compound; space group; case; theory; remark; result; experimental value
sinoite (Si2N2O); -; +2% strain along [100], no Poisson relaxation; PBE; -; theoretical min. direct gap 4.682 eV; -
TiSi2GeO8; P-1; pressure: 8 GPa; r2SCAN; -; "largest Si–ligand distance in the first coordination shell 1.820 angstrom; relative change in volume ΔV/V0 -2.749 %"; -
NbTaK2O6; P4/mmm; -; HSE06@PBE; -; theoretical band gap Eg 3.51 eV; KTa0.5Nb0.5O3 (alloy): band gap 3.6 eV
NiAs-type MoN; -; -; PBEsol; -; lowest zone-center optical phonon frequency (negative if imaginary) 159.1 cm-1; -
SiPb; P63/mmc; -; SevenNet-l3i5 (machine-learned potential); -; bulk modulus B0 39 GPa; -
Ga2TeSe; Cm; -; LDA; doubtful: it includes the strain energy of another functional's geometry; E_f -0.41 eV/atom; -
CuAu-ordered AlGaN2; -; -; PBE; -; V/N 11.2 Å3/atom; -
SnTiS4; Imma; -1% uniaxial deformation along [001]; PBE; -; "elastic strain energy 0.340 meV per atom; applied uniaxial stress (σ > 0 for tension) -0.421 GPa"; -